Formula, Space group, Theory, E_form [eV atom⁻¹]
ordered Ga0.75Al0.25As0.5Sb0.5, "R3m, no. 160", GGA-PBEsol, -0.19